Compound & Symmetry & Theory & Formation enthalpy [eV atom⁻¹] \\
\hline
Na2ErYSe4 & P2/m & r2SCAN+rVV10 & -1.99 \\
Zr₂Zn₂C & R3̄m, no. 166 & DFT-r2SCAN & -0.44 \\
BaCaAu₃ & Cmcm, no. 63 & DFT-r2SCAN & -0.82 \\
Ag₂SbSe₂S & Cmc2₁, no. 36 & r2SCAN+rVV10 & -0.10 \\
La2NiCuZn4 & Amm2 & DFT-r2SCAN & -0.36 \\
ScV₄Mn₅ & P4/mmm, no. 123 & DFT-r2SCAN & -0.17 \\
C₇H₁₃Cl₂Mo₂NO₆ & P1̄, no. 2 & r2SCAN+rVV10 & -0.70 \\
MnNi₃Ga₂ & P4/mmm, no. 123 & DFT-r2SCAN & -0.34 \\
Ra₂NpN₃ & Cmme, no. 67 & DFT-r2SCAN & -1.00 \\
TiPd₁₅Sn₄ & P4/mmm, no. 123 & DFT-r2SCAN & -0.53 \\
Pd3Cu3In2 & Pmmm & DFT-r2SCAN & -0.31 \\
Y₅Ir₂Bi & I4/mcm, no. 140 & DFT-r2SCAN & -0.84 \\
MnNi5Rh4 & C2/m & DFT-r2SCAN & -0.04 \\
RuRh₄Pt₄ & I4/mmm, no. 139 & DFT-r2SCAN & -0.03 \\
AcRhSbO₆ & P3̄1c, no. 163 & DFT-r2SCAN & -2.00 \\
Au₃InGa₂ & P2₁/m, no. 11 & DFT-r2SCAN & -0.18 \\